Computed values

Formula & Space group & Functional & Formation energy per atom [eV per atom] \\
\hline
Th6Bi2Sb & I4/mmm & r2SCAN+rVV10 & -0.6 \\
Ti-Ni-Cu compound Ti4Ni3Cu & Pmm2 & r²SCAN & -0.3 \\